Calculated properties

When Co<sub>5</sub>Nb (space group Cmmm) is calculated with PBEsol+DMFT, the maximum dynamically screened moment of a d shell in the paramagnetic state is 0.586 Bohr magnetons, the largest unscreened (instantaneous) d-shell local moment is 1.737 Bohr magnetons and the quasiparticle mass enhancement factor m*/m<sub>b</sub> is 1.864.
We ran hybrid DFT (HSE06) on LiBeN (space group P21/c) and found that its computed direct band gap is 4.192 eV.
When ordered In<sub>0.5</sub>Al<sub>0.5</sub>N (space group Pmc2<sub>1</sub>) is calculated with HSE03, the computed energy gap is 2.3 eV. As measured, In0.5Al0.5N (alloy, wurtzite, P63mc) has an optical gap of 2.56 eV (film, sputtered on sapphire, degenerate n-type 10^20-10^21 cm-3, Burstein-Moss shifted).
We ran optB88-vdW on CuPbSeTe (space group Pmc2<sub>1</sub>) (lattice parameters set to SnPbSeTe values) and found that its density of states N(E) averaged over approximately E<sub>F</sub> ± 0.4 eV is 0.797 states/eV per atom.
We ran DFT (PBEsol) on BaCdZn (space group C2/m) (remark: without LO-TO splitting) and found that its highest Γ-point phonon frequency is 137 cm⁻¹.
When Hf<sub>2</sub>N<sub>6</sub>VZr<sub>3</sub> (space group P-62m) is calculated with DFT (PBEsol), the transverse wave speed c<sub>T</sub> in a polycrystalline solid is 4.005 km s⁻¹ and the Debye temperature from elastic constants is 593.4 K.
When C<sub>3</sub>GeSi<sub>4</sub> (space group I-42m) (at p = 2.5 GPa) is calculated with r²SCAN0, the computed direct band gap is 1.597 eV.
We ran MACE-MPA-0 (machine-learned potential) on Ba<sub>2</sub>CuNRu (space group P4/mmm) and found that its lowest zone-centre optic mode frequency (negative when imaginary) is 24.60 cm⁻¹.
We ran DFT (PBEsol) on BiLiOSe (space group P4/nmm) (biaxially strained by -2.25% in the (001) plane) and found that its lowest zone-centre optic mode frequency (negative when imaginary) is 63.61 cm⁻¹, its one-third of the trace of the high-frequency dielectric tensor is 8.699, its directionally averaged long-wavelength refractive index is 2.949 and its double refraction (n<sub>e</sub> − n<sub>o</sub>) is -0.303.
When ordered Ga<sub>0.25</sub>Al<sub>0.75</sub>As<sub>0.5</sub>P<sub>0.25</sub>Sb<sub>0.25</sub> (space group Pm) is calculated with DFT (PBEsol), the volume is 24 Å³/atom.
When P (space group R-3m) (at 2 GPa) is calculated with PBEsol+D3(BJ), the lowest zone-centre optic mode frequency (negative when imaginary) is 88.44 cm⁻¹.
When S<sub>4</sub>TeZr (space group P2/m) (applied [100]–[010] shear of +1.8%) is calculated with rVV10 (remark: without LO-TO splitting), the highest Γ-point phonon frequency is 302 cm⁻¹.
We ran DFT (r2SCAN) on SrAg2GaS4 (space group I-42m) and found that its density of states N(E) averaged over approximately E<sub>F</sub> ± 0.2 eV is 0.351 states/eV per atom.
We ran MACE-MPA-0 (machine-learned potential) on ordered Ga<sub>0.6</sub>Al<sub>0.4</sub>P<sub>0.6</sub>As<sub>0.4</sub> (space group Imm2) and found that its Debye temperature from elastic constants is 391.0 K.
We ran PET-OMat-S (machine-learned potential) on Au<sub>2</sub>Si<sub>2</sub>Y (space group I4/mmm) and found that its volume is 19 Å³/atom.
When Ir<sub>7</sub>Ti (space group Fm-3m) (biaxially strained by -1% in the (001) plane) is calculated with OFR2, the density of states N(E) averaged over approximately E<sub>F</sub> ± 0.2 eV is 0.601 states/eV per atom, the ΔE vs. the undeformed cell is 5.879 meV atom⁻¹ and the average of the two in-plane principal stresses (tension taken as positive) is -6.588 GPa.
We ran vdW-DF-C09 on In<sub>4</sub>P<sub>4</sub>SZn (space group R3m) and found that its computed direct band gap is 0.571 eV.
When Ag<sub>2</sub>CdGeS<sub>3</sub>Se (space group Cm) is calculated with hybrid DFT (HSE06), the volume is 24 Å³/atom.
When AgCdCuSSnTe<sub>3</sub> (space group P1) is calculated with hybrid DFT (HSE06), the computed energy gap is 0.7 eV.
When C<sub>3</sub>GeSi<sub>2</sub> (space group P3m1) is calculated with r²SCAN-L, the volume is 11 Å³/atom.
We ran DFT (PBEsol) on F<sub>6</sub>NO<sub>2</sub>Pt (space group Cmmm) (at p = 1.5 GPa) and found that its magnetization M is 0.1 Bohr magnetons per atom.
We ran BEEF-vdW on Cl<sub>2</sub>Kr (space group P4<sub>2</sub>/mnm) and found that its ΔE<sub>f</sub> is -0.1 eV atom⁻¹.
We ran DFT (LDA) on Ba<sub>2</sub>GaNbO<sub>6</sub> (space group Fm-3m) (remark: doubtful) and found that its m<sub>e</sub>* is 1.48 mₑ.
We ran EAM (force field) on cubic Al<sub>3</sub>Ti (applied [110]–[001] shear of +3%) (remark: without LO-TO splitting) and found that its highest Γ-point phonon frequency is 405 cm⁻¹.